DFT results

DFT (r2SCAN) run on film of Os₃Sn on a-ZrO₂ (remark: a learned potential made the glass; this method failed a lab check: effective work function on HfO₂) finished: effective work function = 4.40 eV
DFT (r2SCAN) run on film of Cr₃Ag on a-ZrO₂ (remark: a learned potential made the glass; this method failed a lab check: effective work function on HfO₂) finished: effective work function = 3.96 eV
DFT (r2SCAN) run on Al3Zn on amorphous Al2O3 (remark: a learned potential made the glass; this method failed a lab check: effective work function on HfO₂) finished: effective work function = 3.65 eV
DFT (r2SCAN) run on film of Ba on a-HfO₂ (remark: a learned potential made the glass; this method failed a lab check: effective work function on HfO₂) finished: effective work function = 3.30 eV
DFT (r2SCAN) run on film of BaSi₃ on a-HfO₂ (remark: a learned potential made the glass; this method failed a lab check: effective work function on HfO₂) finished: effective work function = 3.28 eV
DFT (r2SCAN) run on film of Ni₃Al on a-HfO₂ (remark: a learned potential made the glass; this method failed a lab check: effective work function on HfO₂) finished: effective work function = 4.02 eV
DFT (r2SCAN) run on film of Ni₃Zn on a-HfSiO₄ (remark: a learned potential made the glass; this method failed a lab check: effective work function on HfO₂) finished: effective work function = 4.35 eV
DFT (r2SCAN) run on film of Ni₃Cd on a-SiO₂ (remark: a learned potential made the glass) finished: effective work function = 3.87 eV, work function of the parted electrode = 3.99 eV, unrelaxed work of separation = 0.343 J/m²
DFT (r2SCAN) run on film of Sb₃Ru on a-ZrO₂ (remark: a learned potential made the glass; this method failed a lab check: effective work function on HfO₂) finished: effective work function = 4.61 eV
DFT (r2SCAN) run on film of Pt₃Rh on a-ZrO₂ (remark: a learned potential made the glass; this method failed a lab check: effective work function on HfO₂) finished: effective work function = 5.11 eV
DFT (r2SCAN) run on Ni3Bi on amorphous HfO2 (remark: a learned potential made the glass; this method failed a lab check: effective work function on HfO₂) finished: effective work function = 4.17 eV
DFT (r2SCAN) run on film of VW on a-SiO₂ (remark: a learned potential made the glass) finished: effective work function = 4.06 eV, work function of the parted electrode = 4.01 eV, unrelaxed work of separation = 2.10 J/m²